First-principles data

With DFT (LDA), we obtain for Ga4TeSe2S in P3m1 (P3m1 order with 0% unlike pairs) (remark: doubtful: it includes the strain energy of another functional's geometry) an energy relative to the P3m1 order with 25% unlike pairs of -0.171 meV/atom.
With MACE-MPA-0+D3(BJ) (machine-learned potential), we obtain for MgZnSe2 in P63mc (P3m1 order with 50% unlike pairs) an energy relative to the P3m1 order with 25% unlike pairs of 3.024 meV/atom.